Calculated properties

amorphous SiO2 with 4.1 OH per nm², band of the O-H stretch of weakly hydrogen-bonded OH bonded to Si (one mode per cell) at the reacting site before the step O-H* + (O)2Hf(C5H5)(NMe2)* → (O)3Hf(C5H5)* + HNMe2 (earlier: HfCp(NMe2)3 binds at O-H and loses NMe2 as HNMe2, then the grafted group loses NMe2 as HNMe2 to another O-H), 1.5 nm² cell | r²SCAN+rVV10 (remark: not checked against measurements; one small patch, and a learned potential made the glass) | infrared band strength per cell for out-of-plane polarisation: 0.2 km/mol
(0001)-oriented β-Si<sub>3</sub>N<sub>4</sub> with 6.0 NH<sub>2</sub> and 6.0 NH surface species per nm², band of the Si-N stretch of NH2 bonded to Si (the lower in wavenumber of 2 such; one mode per cell) at the reacting site after the step N-HfCl(NH2)2* + NH3 → N-Hf(NH2)3* + HCl (earlier: HfCl4 binds at N-H and loses Cl as HCl, then NH3 replaces the grafted group's Cl with NH2, releasing HCl (twice)), slab model with a cell area of 1.5 nm² | r²SCAN+rVV10 (remark: not checked against measurements; the product may have lower forms; less sure, as it couples to atoms that were held) | infrared band strength per cell for out-of-plane polarisation: 5.9 km/mol
H/Si(001)-(2×1) (fully covered apart from the reacting sites), band of the umbrella of SiH3 bonded to Si (one mode per cell) at the reacting site after the step SiH3Cl(g) → SiH3* + Cl* (at the two atoms of one dimer (bare Si and bare Si)), slab model with a cell area of 2.4 nm² | r²SCAN+rVV10 (remark: not checked against measurements; the product may have lower forms) | infrared band strength per cell for out-of-plane polarisation: 120 km/mol